{"compound": "Cu2MnGeS2Te2", "space_group": "C2", "method": "r²SCAN", "volume [Å³/atom]": 23.1}
{"compound": "Co₇Fe", "space_group": "Pmmm", "method": "r²SCAN", "volume [Å³/atom]": 10.9}
{"compound": "PdNiPt₂O₈", "space_group": "P-1", "method": "r2SCAN+rVV10", "ρ_calc [g/cm³]": 8.659, "average nearest-neighbor distance [angstrom]": 1.941, "cell length a [angstrom]": 5.120, "b [angstrom]": 5.133, "c [angstrom]": 6.053, "average O-site bond length (3 nearest neighbors) [angstrom]": 1.984}
{"compound": "Ti₂SnTe₃Se₃", "space_group": "P3m1", "system": "at the lattice parameters of SnPd₂Te₃Se₃", "method": "r2SCAN-L", "N(E) within ~0.2 eV of E_F [states/eV per atom]": 0.664}